Simulation summary

MoSeTe in P63mc (+1% biaxial strain in the (0001) plane) was studied in PBE+D3(BJ) (remark: without LO-TO splitting), where its highest phonon wavenumber at q = 0 (without LO–TO splitting) equals 319 cm-1.
MgZnCl4 in C2/m (+1.6% biaxial strain in the (100) plane) was studied in MACE-MPA-0+D3(BJ) (machine-learned potential) (remark: without LO-TO splitting), where its highest phonon wavenumber at q = 0 (without LO–TO splitting) equals 294 cm-1.
alpha-BeI2 in Ibam, orthorhombic was studied in r²SCAN+D3(BJ) (remark: without LO-TO splitting), where its highest phonon wavenumber at q = 0 (without LO–TO splitting) equals 500 cm-1.
Within r2SCAN, B2PN in P-4m2, tetragonal (remark: without LO-TO splitting) is found to have a highest phonon wavenumber at q = 0 (without LO–TO splitting) of 921 cm-1.